gaseous ZnCl2 (from the crystal with space group Pna21, 4 formula units per primitive cell) was studied in rev-vdW-DF2, where its dipole moment equals 0.00 D and its lowest harmonic wavenumber equals 107 cm-1.
Within ωB97M-V without VV10//ωB97X-D3(BJ), gaseous MoF6 (name: molybdenum hexafluoride) is found to have a dipole moment of 0.00 D.
gaseous WCl5(OiPr) (name: pentachloro(isopropoxo)tungsten) was studied in ωB97M-V without VV10//ωB97X-D3(BJ), where its dipole moment equals 5.04 D.
a free pair of neutral fluorine and rubidium atoms (lowest electronic state located, positive if the negative end points away from Rb) was studied in scalar-relativistic r2SCAN, where its dipole moment (0.45 Å apart) equals 2.68 D, its dipole moment (0.5 Å apart) equals 2.88 D, its dipole moment (0.6 Å apart) equals 2.80 D, its dipole moment (0.7 Å apart) equals 2.10 D, its dipole moment (0.8 Å apart) equals 1.19 D and its dipole moment (0.9 Å apart) equals 0.54 D.
gaseous Ti(SiH3)Cl3 (name: trichloro(silyl)titanium) was studied in ωB97M-V without VV10//ωB97X-D3(BJ), where its dipole moment equals 0.26 D.
Within scalar-relativistic r2SCAN, a free pair of neutral gallium and krypton atoms (lowest electronic state located, positive if the negative end points away from Kr) is found to have a dipole moment (0.6 Å apart) of 2.17 D, a dipole moment (0.7 Å apart) of 2.91 D, a dipole moment (0.8 Å apart) of 3.41 D, a dipole moment (0.9 Å apart) of 3.92 D, a dipole moment (1 Å apart) of 4.33 D and a dipole moment (1.1 Å apart) of 4.66 D.
gaseous [GaHMe2]2 was studied in PBE0-D3(BJ), where its dipole moment equals 0.01 D, its HOMO energy equals -7.63 eV, its calculated HOMO-LUMO gap equals 7.27 eV, its zero-point energy equals 419.3 kJ/mol, its standard entropy at 298 K equals 460 J/(mol K) and its harmonic wavenumber of the strongest infrared band equals 1307 cm-1.
gaseous Ir(PF3)4 (name: tetrakis(trifluorophosphine)iridium) was studied in ωB97M-V without VV10//ωB97X-D3(BJ), where its dipole moment equals 0.02 D.
gaseous Ti(NH2NH)Br3 was studied in ωB97X-D3(BJ), where its dipole moment equals 5.80 D.
Within rev-vdW-DF2, gaseous AlC3H8N, the monomer of Al6(C3H7N)6H6 (C3H7N has SMILES CC(C)[N-2]) (from the crystal with space group P-1, 4 formula units per primitive cell) is found to have a dipole moment of 1.09 D.
a free pair of neutral calcium and yttrium atoms (lowest electronic state located, positive if the negative end points away from Y) was studied in scalar-relativistic r2SCAN, where its dipole moment (0.25 Å apart) equals 2.71 D, its dipole moment (0.3 Å apart) equals 2.11 D, its dipole moment (0.35 Å apart) equals 1.95 D, its dipole moment (0.4 Å apart) equals 1.74 D, its dipole moment (0.45 Å apart) equals 1.56 D and its dipole moment (0.5 Å apart) equals 1.50 D.
Within ωB97M-V without VV10//ωB97X-D3(BJ), gaseous Bi(vinyl)3 (name: trivinylbismuth) is found to have a dipole moment of 0.07 D.
Within ωB97X-D3(BJ), gaseous Zr(SiHCl2)Cl3 is found to have a dipole moment of 2.03 D.
gaseous SnMe2 was studied in PBE0-D3(BJ), where its dipole moment equals 0.28 D, its HOMO energy equals -5.94 eV, its calculated HOMO-LUMO gap equals 3.62 eV, its zero-point energy equals 182.3 kJ/mol, its standard entropy at 298 K equals 324 J/(mol K) and its harmonic wavenumber of the strongest infrared band equals 479 cm-1.
a free pair of neutral calcium and strontium atoms (lowest electronic state located, positive if the negative end points away from Sr) was studied in scalar-relativistic r2SCAN, where its dipole moment (0.6 Å apart) equals 1.79 D, its dipole moment (0.7 Å apart) equals 1.29 D, its dipole moment (0.8 Å apart) equals 1.16 D, its dipole moment (0.9 Å apart) equals 1.18 D, its dipole moment (1 Å apart) equals 0.80 D and its dipole moment (1.1 Å apart) equals 0.20 D.
gaseous Al(iPr)Cl2 (name: dichloro(isopropyl)aluminium) was studied in ωB97M-V without VV10//ωB97X-D3(BJ), where its dipole moment equals 2.15 D.
gaseous Mo(CH2CHCH2)Cp(CO)2 was studied in PBE0-D3(BJ), where its dipole moment equals 4.24 D, its HOMO energy equals -5.75 eV, its calculated HOMO-LUMO gap equals 4.95 eV, its zero-point energy equals 456.2 kJ/mol and its standard entropy at 298 K equals 458 J/(mol K).
Within ωB97M-V without VV10//ωB97X-D3(BJ), gaseous CoS (name: cobalt monosulfide) is found to have a dipole moment of 5.29 D.
Within scalar-relativistic r2SCAN, a free pair of neutral copper and technetium atoms (lowest electronic state located, positive if the negative end points away from Tc) is found to have a dipole moment (0.7 Å apart) of 3.40 D, a dipole moment (0.8 Å apart) of 3.75 D, a dipole moment (0.9 Å apart) of 3.86 D, a dipole moment (1 Å apart) of 3.73 D, a dipole moment (1.1 Å apart) of 3.53 D and a dipole moment (1.2 Å apart) of 3.30 D.
gaseous tBuSH (name: tert-butanethiol) was studied in ωB97M-V without VV10//ωB97X-D3(BJ), where its dipole moment equals 1.62 D.
Within PBE0-D3(BJ), gaseous SiF3(SMe) is found to have a dipole moment of 2.55 D, a HOMO energy of -7.85 eV, a calculated HOMO-LUMO gap of 7.22 eV, a zero-point energy of 128.8 kJ/mol, a standard entropy at 298 K of 364 J/(mol K) and a harmonic wavenumber of the strongest infrared band of 861 cm-1.
gaseous Mo(NH3) (name: amminemolybdenum) was studied in ωB97M-V without VV10//ωB97X-D3(BJ) (remark: a ground state's spin is unsure), where its dipole moment equals 5.39 D.
gaseous In(acac)3 (acac: acetylacetonato) was studied in PBE0-D3(BJ), where its dipole moment equals 0.10 D, its HOMO energy equals -6.55 eV, its calculated HOMO-LUMO gap equals 5.39 eV, its zero-point energy equals 887.1 kJ/mol, its standard entropy at 298 K equals 735 J/(mol K) and its harmonic wavenumber of the strongest infrared band equals 1652 cm-1.
gaseous Ni(thd)2 (thd: 2,2,6,6-tetramethyl-3,5-heptanedionato) was studied in PBE0-D3(BJ) (remark: a ground state's spin is unsure), where its dipole moment equals 0.00 D, its HOMO energy equals -6.17 eV, its calculated HOMO-LUMO gap equals 5.12 eV, its zero-point energy equals 1488.5 kJ/mol, its standard entropy at 298 K equals 798 J/(mol K) and its harmonic wavenumber of the strongest infrared band equals 1626 cm-1.
Within scalar-relativistic r2SCAN, a free pair of neutral nitrogen and manganese atoms (lowest electronic state located, positive if the negative end points away from Mn) is found to have a dipole moment (0.4 Å apart) of -2.50 D, a dipole moment (0.45 Å apart) of -3.06 D, a dipole moment (0.5 Å apart) of -1.60 D, a dipole moment (0.6 Å apart) of -3.18 D, a dipole moment (0.7 Å apart) of -3.04 D and a dipole moment (0.8 Å apart) of -2.83 D.
a free pair of neutral manganese and iron atoms (lowest electronic state located, positive if the negative end points away from Fe) was studied in scalar-relativistic r2SCAN, where its dipole moment (1.8 Å apart) equals 0.29 D, its dipole moment (2 Å apart) equals -0.07 D and its dipole moment (2.2 Å apart) equals -0.22 D.
Within scalar-relativistic r2SCAN, a free pair of neutral neon and platinum atoms (lowest electronic state located, positive if the negative end points away from Pt) is found to have a dipole moment (0.25 Å apart) of 1.98 D, a dipole moment (0.3 Å apart) of 1.27 D, a dipole moment (0.35 Å apart) of 0.88 D, a dipole moment (0.4 Å apart) of 0.04 D, a dipole moment (0.45 Å apart) of -1.06 D and a dipole moment (0.5 Å apart) of -0.52 D.
gaseous Ag(CNMe) (name: (methyl isocyanide)silver) was studied in ωB97M-V without VV10//ωB97X-D3(BJ), where its dipole moment equals 6.73 D.
Within rev-vdW-DF2, gaseous AlC4Cl2H9O, the monomer of Al3(C4H9O)3Cl6 (C4H9O has SMILES CCCC[O-]) (from the crystal with space group P-1, 4 formula units per primitive cell, an ordered model of a disordered crystal) is found to have a dipole moment of 2.13 D.
Within PBE0-D3(BJ), gaseous GaH2(OSiMe3) is found to have a dipole moment of 0.83 D, a HOMO energy of -7.80 eV, a calculated HOMO-LUMO gap of 6.49 eV, a zero-point energy of 337.5 kJ/mol, a standard entropy at 298 K of 430 J/(mol K) and a harmonic wavenumber of the strongest infrared band of 993 cm-1.
Within ωB97M-V without VV10//ωB97X-D3(BJ), gaseous Fe(O2CH)2 (name: bis(formato)iron) is found to have a dipole moment of 0.01 D.
Within ωB97X-D3(BJ), gaseous Hf(OSiH2OSiH2OSiH2OSiH2(cyclo[CHCHCHCHCH]))Cl3 is found to have a dipole moment of 4.73 D.